GGA-PBEsol predicts that a (1 1 0)-oriented tetragonal AgGaS2 surface (10.0 Å film) has an electron affinity of 4.28 eV.
PBE+D3 predicts that a (1 0 0)-oriented orthorhombic GeLi2O3 surface (space group No. 36) (14.4 Å film) has an electron affinity of 2.58 eV.
HSE06@PBE predicts that a (1 1 0)-oriented zinc blende InP surface (8.3 Å film) has an electron affinity of 3.65 eV. Measurements on it find an electron affinity of 4.38 eV (single crystal, (110) face, photoelectric threshold minus gap).
GGA-PBE gives a (11-20)-oriented CuPt-ordered In0.5Ga0.5Sb surface (space group No. 160) (6.7 Å film) an electron affinity of 4.53 eV.
PBEsol+D3(BJ) gives a sheet of In4Se3S (space group Cm) (1 layer) (remark: doubtful) an electron affinity of 4.49 eV.
r²SCAN gives a sheet of Ti2SnS3Se3 (remark: doubtful) an electron affinity of 5.79 eV.
WC predicts that a (1 1 0)-oriented zinc blende BiGa surface (space group No. 216) (4.6 Å film) has an electron affinity of 3.56 eV.
DFT-LDA gives a (11-20)-oriented trigonal BeMgO2 surface (space group No. 156) (7.5 Å film) an electron affinity of 2.25 eV.
r²SCAN predicts that a (11-20)-oriented CuPt-ordered GaP0.5As0.5 surface (7.8 Å film) has an electron affinity of 4.04 eV.
PBE+D3 gives a (11-20)-oriented rhombohedral AsIMg2 surface (space group No. 160) (6.7 Å film) an electron affinity of 3.58 eV.
PBE0@PBE predicts that a (11-20)-oriented trigonal ordered In0.5Al0.5Sb surface (space group No. 156) (6.7 Å film) has an electron affinity of 3.93 eV.
r²SCAN predicts that the (100) surface of LiC (space group Immm) (9.1 Å film) has an electron affinity of 2.52 eV.
GGA-PBE gives a (0 1 0)-oriented monoclinic OPTa surface (space group No. 14) (5.7 Å film) an electron affinity of 4.67 eV.
GGA-PBE predicts that the (110) surface of AlN (space group Fm-3m) (15.7 Å film) has an electron affinity of 3.28 eV. Experimentally, AlN (P63mc) has an electron affinity of 1.9 eV.
HSE gives an atomically thin sheet of rhombohedral GeSb2Se2Te2 (space group No. 160) (1 layer) (remark: doubtful) an electron affinity of 3.83 eV.
GGA-PBE gives a (0 1 0)-oriented rhombohedral ordered CdSe0.2Te0.8 surface (space group No. 160) (4.6 Å film) an electron affinity of 3.56 eV.
r²SCAN gives a (0001)-oriented rhombohedral GaInO3 surface (space group No. 148) (9.4 Å film) an electron affinity of 3.98 eV.
vdW-DF-cx gives a (1 1 0)-oriented tetragonal ordered PbTe0.5S0.5 surface (space group No. 123) (12.6 Å film) an electron affinity of 4.02 eV.
PBE+D3(BJ) gives an atomically thin sheet of monoclinic ordered WS1.5Se0.5 (space group No. 8) (2 layers) (remark: doubtful) an electron affinity of 4.38 eV.
GGA-PBEsol predicts that a (0 1 0)-oriented orthorhombic Ge3Si2Sn surface (space group No. 44) (12.1 Å film, hydrogen-capped) has an electron affinity of 3.63 eV.
rVV10 gives a (1 0 0)-oriented tetragonal As3Ga2In surface (space group No. 119) (6.2 Å film) an electron affinity of 4.60 eV.
r²SCAN predicts that an atomically thin sheet of monoclinic MoSeTe (space group No. 8) (2 layers) (remark: doubtful) has an electron affinity of 3.87 eV.
DFT-LDA gives an atomically thin sheet of 6R-I2Pb (1 layer) an electron affinity of 3.92 eV.
r²SCAN+D3(BJ) gives a sheet of α-SnO (space group P4/nmm) (2 layers) an electron affinity of 3.45 eV. As measured, SnO (P4/nmm) has an electron affinity of 3.8 eV (printed film about 4 nm thick, UPS).